PBE+D3(BJ) run on Hg2SiO4 in Fddd, isolated sheet, 1 monolayer finished: mean nearest-neighbor separation = 1.736 Å, distance between the outermost atomic planes = 2.081 Å, lattice parameter a = 6.549 Å, b-axis lattice constant = 10.81 Å